First-principles data

We ran r2SCAN+U on NbV3O8 (space group P2/m) (remark: the magnetic order is undecided) and found that its net magnetic moment is 0.3 μB per atom.
We ran r2SCAN+rVV10 on β-SiB3 and found that its shear modulus is 139 GPa and its Young's modulus is 326 GPa.
We ran r²SCAN on a (1 0 0) slab of hafnon (HfSiO4) and found that its ionization potential is 7.8 eV.
We ran r2SCAN, against HSE06's band edges on a titanium-on-vanadium substitution (Ti(V)) in MgV2O6 (space group C2/m) and found that its defect's donor level, below the conduction-band bottom is 2.90 eV, its defect's acceptor level, above the valence-band top is 1.46 eV, its defect's deepest level, from the nearer band edge is 1.46 eV, its peak of the defect's emission is 1.85 eV and its defect's classical barrier to capture is 0.95 eV.
We ran r²SCAN on ZnAlPSe (space group R3m) and found that its shear modulus is 41 GPa and its Young's modulus is 104 GPa.
We ran r²SCAN on β-Ge3N4 (treated as non-magnetic) and found that its theoretical least direct gap is 2.67 eV.
We ran HSE06 on ordered Mg0.2Hg0.8Te (space group I-4m2) and found that its theoretical least direct gap is 0.43 eV.
When the CaMgAl3(1 1 2) surface (space group I-4m2) (slab: large) is calculated with BEEF-vdW, on RPBE's structures, the adsorption energy of O by BEEF-vdW is -2.32 eV.
We ran r²SCAN on Mg8GaSb7F40 (space group P1) and found that its shear modulus is 30 GPa and its Young's modulus is 75 GPa.
When the ordered ZnSn0.5Si0.5P2(1 0 0) surface (space group I-4) is calculated with r2SCAN+rVV10, the surface energy is 1.1 J/m².
When Ca5Pd2Sb (space group I4/mcm) is calculated with r²SCAN, the shear modulus is 19 GPa and the Young's modulus is 50 GPa.
When the NbGaSi(0 1 0) surface (space group Cmcm) is calculated with RPA, on RPBE's structures, the adsorption energy of CO in the RPA is -0.90 eV.
When Hf3AsN (space group Cmcm) is calculated with r²SCAN, the formation energy is -1.3 eV per atom.
When CsTbMgTe3 (space group Cmcm) is calculated with r2SCAN+rVV10, the bulk modulus is 21 GPa.
When FeZn (space group P4/nmm) is calculated with r²SCAN, the density is 7.87 g/cm³, the energy above competing phases is 49 meV/atom, the cohesive energy is 3.04 eV/atom and the states at Fermi level is 0.46 per eV per atom.
We ran band alignment (HSE06, as a correction to r2SCAN+rVV10) on the ordered Mg0.25Cd0.25Zn0.5S(1 1 0) surface (space group I-42m) (remark: from the mean of two faces 0.5 eV apart) and found that its limiting barrier from silicon by HSE06 is 0.74 eV, its barrier for holes from silicon by HSE06 at the most stable face is 1.38 eV and its barrier for electrons from silicon by HSE06 at the most stable face is 0.74 eV.